Computed values

TiFeNiGa in F$\bar{4}$3m, No. 216 by r2SCAN -> closest Fe–Ga contact distance 2.53 Å, closest Ti–Fe contact distance 2.53 Å, closest Ti–Ni contact distance 2.53 Å
Ta$_6$WRu$_3$ in P2$_1$/m, No. 11 by r2SCAN -> plasma energy ħω_p 3.44 eV, Fermi velocity v$_F$ (rms) 4.83 ×10⁵ m/s, ρ$_0$ × λ 21.5 ×10⁻¹⁶ Ω m², ħω_p,min 3.24 eV, largest principal plasma frequency 3.58 eV, product of resistivity and electron mean free path along the most favourable axis 20.0 ×10⁻¹⁶ Ω m²
Pd$_4$Ag$_3$Ga in I4/mmm, No. 139 by r2SCAN -> computed band gap E$_g$ 0.00 eV
Tb2CdGe2 in P4/mbm by r2SCAN -> second-order elastic constant C$_{11}$ 121 GPa, second-order elastic constant C$_{12}$ 56.8 GPa, second-order elastic constant C$_{13}$ 60.6 GPa, second-order elastic constant C$_{33}$ 137 GPa, second-order elastic constant C$_{44}$ 76.8 GPa, second-order elastic constant C$_{66}$ 60.9 GPa
LiInPu$_2$Cl$_8$ in P2/m, No. 10 by r2SCAN+rVV10 -> closest Li–Cl contact distance 2.54 Å, closest Pu–Cl contact distance 2.67 Å, closest In–Cl contact distance 3.03 Å
La$_8$P$_3$Se$_4$F in R$\bar{3}$m, No. 166 by r2SCAN+rVV10 -> resistivity–mean free path product along the worst axis 29.6 ×10⁻¹⁶ Ω m²
MgZnSn2As4 in I-4 by r2SCAN+rVV10 -> second-order elastic constant C$_{16}$ -0.8 GPa
Ag$_2$Mn$_2$InS$_6$ in C2/m, No. 12 by r2SCAN -> Ag 4d partial density of states at the Fermi level per eV per Ag atom 0.067, Mn 3d partial density of states at the Fermi level per eV per Mn atom 0.43, In 5s partial density of states at the Fermi level per eV per In atom 0.009, In 5p partial density of states at the Fermi level per eV per In atom 0.039, S 3p partial density of states at the Fermi level per eV per S atom 0.31
Sr$_2$PdPt$_4$Sb$_3$ in P$\bar{4}$m2, No. 115, 121Sb Mössbauer effect by r2SCAN -> average isomer shift relative to InSb 1.60 mm/s
KBaMoF$_6$ in P$\bar{3}$1c, No. 163 by r2SCAN+U -> hole effective mass in the ab plane 42 mₑ
WO3 in P63/mcm by r2SCAN -> second-order elastic constant C$_{11}$ 222 GPa, second-order elastic constant C$_{12}$ 104 GPa, second-order elastic constant C$_{13}$ 48.9 GPa, second-order elastic constant C$_{33}$ 492 GPa, second-order elastic constant C$_{44}$ 60.4 GPa
YNbPt$_2$Sn$_2$ in Pmn2$_1$, No. 31 by r2SCAN -> computed band gap E$_g$ 0.68 eV
CuPdIrS$_4$ in Imma, No. 74 by r2SCAN -> Cu 3d partial density of states at the Fermi level per eV per Cu atom 0.083, Pd 4d partial density of states at the Fermi level per eV per Pd atom 0.12, Ir 5d partial density of states at the Fermi level per eV per Ir atom 0.20, S 3p partial density of states at the Fermi level per eV per S atom 0.10
CuAu3Ga2 in Pmmn by r2SCAN -> width of the hyperbolic region 0.00 eV, average interband ε₂ between 800 and 2500 nm 54
La$_2$CuSi$_3$ in Imm2, No. 44 by r2SCAN -> DOS at E$_F$ 0.46 per eV per atom
CeRh2P2 in P4/nmm by r2SCAN -> second-order elastic constant C$_{11}$ 251 GPa, second-order elastic constant C$_{12}$ 106 GPa, second-order elastic constant C$_{13}$ 118 GPa, second-order elastic constant C$_{33}$ 271 GPa, second-order elastic constant C$_{44}$ 85.9 GPa, second-order elastic constant C$_{66}$ 49.3 GPa
Zr$_3$RhCu$_2$Al$_3$ in P$\bar{6}$2m, No. 189 by r2SCAN -> bulk modulus K 140 GPa
Sr2Au4In2Ga in I4/mmm by r2SCAN -> imaginary part of the interband dielectric function at 0.5 eV 38, imaginary part of the interband dielectric function at 0.75 eV 32, imaginary part of the interband dielectric function at 1 eV 38, imaginary part of the interband dielectric function at 1.25 eV 22, imaginary part of the interband dielectric function at 1.5 eV 15, imaginary part of the interband dielectric function at 2 eV 9.9
TlFeO3 in Pnma, No. 62 by r2SCAN+U shifted to the HSE06 gap -> refractive index at 589 nm for light polarized along a 2.83, refractive index n$_b$ at 589 nm 2.79, real part of the refractive index for E ∥ c at 589 nm 2.83
C$_7$H$_9$Cl$_4$Hg$_2$NO in P$\bar{1}$, No. 2 by r2SCAN+rVV10 -> energy offset between the first and second valence bands 0.00 eV
BaV$_7$O$_9$ in P4/mmm, No. 123 by HSE06 -> computed band gap E$_g$ 0.00 eV
MgRh$_2$Ge$_2$ in P2$_1$/m, No. 11 by r2SCAN -> plasma energy ħω_p 3.50 eV, Fermi velocity v$_F$ (rms) 4.15 ×10⁵ m/s, ρ$_0$ × λ 18.1 ×10⁻¹⁶ Ω m², ħω_p,min 2.86 eV, largest principal plasma frequency 4.12 eV, product of resistivity and electron mean free path along the most favourable axis 12.8 ×10⁻¹⁶ Ω m²
MgMn$_3$Te$_4$ in P$\bar{4}$m2, No. 115 by r2SCAN+rVV10 -> computed band gap E$_g$ 2.13 eV
Ba$_7$AuSb$_2$O$_2$ in I4/mmm, No. 139 by r2SCAN+rVV10 -> Sb 5p orbital occupancy per atom 4.8, centre of gravity of the occupied Sb 5p states with respect to the Fermi energy -2.05 eV, O 2p orbital occupancy per atom 5.3, centre of gravity of the occupied O 2p states with respect to the Fermi energy -4.03 eV